Crystal & Case & Theory & Remark & Result \\
\hline
a-Si3N4 with F and NH after structural rearrangement & one impact of a neutral 25 eV H atom, at normal incidence onto a 0 K slab, aimed 0.1 Å from the highest Si, flight line 0.69 Å from F (0.6 Å above the top) and 0.10 Å from Si (0.8 Å below the top), depth below the top host atom, heights above it negative & r²SCAN molecular dynamics & one trajectory, not a mean; a learned potential made the glass & depth of the incident particle at 0.1 fs -3.41 angstrom; depth of the incident particle at 1 fs -2.78 angstrom; depth of the incident particle at 2 fs -2.15 angstrom; depth of the incident particle at 2.9 fs -1.52 angstrom; depth of the incident particle at 3.9 fs -0.89 angstrom; depth of the incident particle at 4.9 fs -0.30 angstrom \\
free-standing single-layer graphene & one impact of a neutral 25 eV Ne atom, incident along the normal, aimed at a point 0.1 Å from the highest C atom, on a line that passes 0.10 Å from C at the top and 1.36 Å from C at the top, slab at 0 K, depths below the host's highest atom, negative above it & r²SCAN molecular dynamics & one trajectory, not a mean & depth of the incident particle at 51.8 fs -1.88 angstrom \\